First-principles data

* V<sub>2</sub>WO<sub>5</sub>N in #7, far pair: PET-OMat-S (machine-learned potential) E<sub>int</sub> of the pair (< 0 for attraction) -0.091 eV
* Ag<sub>25</sub>Ge<sub>2</sub> in #166, far pair: PET-OMat-S (machine-learned potential) E<sub>int</sub> of the pair (< 0 for attraction) 0.081 eV